NiFeCl<sub>4</sub> (C2/m), uniaxial [010] strain of +1.6%, laterally clamped | rev-vdW-DF2 | average nearest-neighbour interatomic distance: 2.410 Å | shortest bond length from Cl to its first coordination sphere: 2.402 Å | first-shell Cl bond distance (max.): 2.458 Å
epsilon-SnAg<sub>3</sub> (Pmmn), (001) in-plane biaxial strain of -0.8% | DFT (PBEsol) | unit cell dimension a: 4.749 Å | lattice parameter b: 5.883 Å | unit-cell parameter c: 5.164 Å | ρ: 10.18 g cm⁻³ | average nearest-neighbour interatomic distance: 2.915 Å | shortest bond length from Ag to its first coordination sphere: 2.908 Å; vs observed: SnAg3 (Pmmn): a = 2.99, c = 4.81 Å (on the paper's own axes); unstrained SnAg3 (Cu3Ti type (oP8), Pmmn): density = 9.93 g/cm³
TiZr<sub>2</sub>N<sub>3</sub> (C2/m), ordered C2/m structure with 44% unlike-atom pairs | BLYP | average DOS within approximately ±0.4 eV of the Fermi level: 0.389 states/eV per atom
Al<sub>2</sub>Co<sub>2</sub>Ti (I4/mmm), (001) in-plane biaxial strain of +1% | DFT (PBE) | net magnetization: 0.51 Bohr magnetons per atom
TiZrO<sub>4</sub> (P2<sub>1</sub>/m), under 3 GPa | r2SCAN meta-GGA (remark: doubtful: the cell's symmetry or starting geometry may have kept it from a lower structure) | unit cell dimension a: 6.247 Å | lattice parameter b: 3.666 Å | unit-cell parameter c: 6.589 Å | ρ: 5.176 g cm⁻³ | average nearest-neighbour interatomic distance: 1.907 Å | shortest bond length from Ti to its first coordination sphere: 1.770 Å; vs observed: TiZrO4 (orthorhombic, Pbcn) at ambient pressure: density = 5.06 g/cm³
SnS2, sheet, -0.8% uniaxial strain along a shortest lattice vector | DFT (PBEsol) | IP: 6.70 eV
RuCoPtSi6 (P3m1) | optB86b-vdW (remark: doubtful: it includes the strain energy of another functional's geometry) | formation energy: -0.37 eV/atom
In<sub>6</sub>P<sub>5</sub>As (C222), (001) biaxial strain, ε<sub>∥</sub> = +2.4%, ε<sub>⊥</sub> = 0 | DFT (PBEsol) | E(ε) − E(0): 12.46 meV per atom | mean biaxial stress (tension positive): 3.070 GPa
Al3B5N8 (P3m1) | DFT (PBEsol) | average DOS within approximately ±0.4 eV of the Fermi level: 0.180 states/eV per atom
AlGa<sub>3</sub>N<sub>4</sub> (Pm) | HSE06@PBE | calculated E<sub>g</sub>: 3.72 eV; vs observed: Al0.25Ga0.75N (alloy): optical gap = 4.2 eV (film, nanostructure, 10 K, approximate absorption edge, waveguide layer in GaN quantum dot heterostructure, photoluminescence excitation)
MoGe (P213) | PET-MAD-S 1.6 (machine-learned potential) | atomic volume: 15.4 Å³ per atom
AlGaY<sub>6</sub>N<sub>8</sub> (C2/m) | PET-MAD-S 1.6+D3(BJ) (machine-learned potential) (remark: without LO-TO splitting) | highest optical phonon frequency at Γ: 625 cm^-1
PtRh2Al3 (Cmmm) | PET-OMAD-S (machine-learned potential) | lowest Γ-point phonon frequency excluding acoustic modes (imaginary reported as negative): 102.1 cm^-1
MoZrN<sub>2</sub> (P-6) | SevenNet-l3i5 (machine-learned potential) | G<sub>Hill</sub>: 56.96 GPa | aggregate Young's modulus Y (VRH): 159.3 GPa | second-order elastic constant C<sub>11</sub>: 317.5 GPa | second-order elastic constant C<sub>12</sub>: 251.8 GPa | second-order elastic constant C<sub>13</sub>: 194.3 GPa | second-order elastic constant C<sub>33</sub>: 434.9 GPa
cubic BP, (001) in-plane biaxial strain of +1.5% | GFN1-xTB (tight binding) | calculated E<sub>g</sub>: 1.84 eV; vs observed: unstrained BP (F-43m): band gap = 2.1 eV (indirect)
hcp Mg (P63/mmc), -1.2% biaxial strain in the (11-20) plane | DFT (PBEsol) | unit cell dimension a: 3.147 Å | unit-cell parameter c: 5.109 Å | ρ: 1.823 g cm⁻³ | average nearest-neighbour interatomic distance: 3.139 Å | shortest bond length from Mg to its first coordination sphere: 3.139 Å | first-shell Mg bond distance (max.): 3.197 Å; vs observed: unstrained Mg (hcp, P63/mmc): a = 3.21, c = 5.21 Å (298 K), density = 1.7 g/cm³ (298 K)
Ge<sub>3</sub>Sn<sub>3</sub>N<sub>8</sub> (P-6) | PET-OMat-S (machine-learned potential) | formation energy: 0.12 eV/atom
GeSiO<sub>4</sub> (Cmmm), (001) in-plane biaxial strain of +3% | PBE0@PBE | calculated E<sub>g</sub>: 5.44 eV
NbTi<sub>3</sub>HfN<sub>5</sub> (R3m), (0001) in-plane biaxial strain of -1% | DFT (PBE) | lattice strain Δd/d<sub>0</sub> of the (0001) planes: 0.825 %
theta-TaN, +1.2% [0001] uniaxial strain | r2SCAN meta-GGA | calculated E<sub>g</sub>: 0.00 eV; vs observed: unstrained TaN (ε, hexagonal B35): band gap = 0 eV (a metal, no gap)
β-quartz SiO<sub>2</sub> | HSE06@PBE | calculated E<sub>g</sub>: 7.45 eV; vs observed: SiO2 (quartz, P3121): band gap = 9.0 eV (approximate)
TaFePb<sub>2</sub>O<sub>6</sub> (Fm-3m) | r²SCAN0 | net magnetization: 0.50 Bohr magnetons per atom
InBPAs (Pmm2) | PET-OMat-S (machine-learned potential) | G<sub>Hill</sub>: 25.28 GPa | aggregate Young's modulus Y (VRH): 68.67 GPa | Poisson's ratio (Hill): 0.358 | empirically estimated Vickers hardness: 3.817 GPa | longitudinal wave velocity of the polycrystalline aggregate: 4.797 km s⁻¹ | transverse acoustic velocity v<sub>T</sub> in polycrystalline form: 2.253 km s⁻¹
Ga<sub>3</sub>In<sub>5</sub>Te<sub>8</sub> (C2), (100) in-plane biaxial strain of +0.8% | DFT (PBEsol) | unit cell dimension a: 11.53 Å | lattice parameter b: 7.016 Å | unit-cell parameter c: 11.76 Å | ρ: 6.303 g cm⁻³ | average nearest-neighbour interatomic distance: 2.810 Å | shortest bond length from In to its first coordination sphere: 2.811 Å
Mo<sub>3</sub>TiS<sub>4</sub>Se<sub>4</sub> (Pmm2), (010) in-plane biaxial strain of +1% | rev-vdW-DF2 | calculated E<sub>g</sub>: 0.00 eV
Mo<sub>3</sub>TaS<sub>8</sub> (Pmm2) | PBE+D3(BJ) | atomic volume: 17.6 Å³ per atom
Cd<sub>4</sub>Si<sub>3</sub>GeN<sub>8</sub> (P1), at the lattice parameters of Zn<sub>4</sub>Si<sub>3</sub>GeN<sub>8</sub> | LAK | average electron effective mass: 0.36 m0
TaHfTe<sub>4</sub>, 2D form, in-plane ε<sub>xx</sub> = ε<sub>yy</sub> = +1% | PET-OMat-S (machine-learned potential) | E(ε) − E(0): 1.813 meV per atom | average in-plane stress σ<sub>2D</sub> (+ tensile, − compressive): 0.674 N/m
Ga<sub>2</sub>Zn<sub>2</sub>S<sub>5</sub> (P-3m1) | DFT-LDA | formation energy: -0.81 eV/atom
Ge<sub>3</sub>SiO<sub>8</sub> (R-3), -1.6% [1-100] uniaxial strain | PBE+D3 | average electron effective mass: 0.20 m0
Zn2SnGeO6 (R3), +1.6% biaxial strain in the (10-10) plane, other dimensions held | HSE06@PBE | calculated smallest valence-to-conduction band gap at the same k-point: 2.897 eV
FeMnGe (P63/mmc) | PET-OMat-S (machine-learned potential) | atomic volume: 12.8 Å³ per atom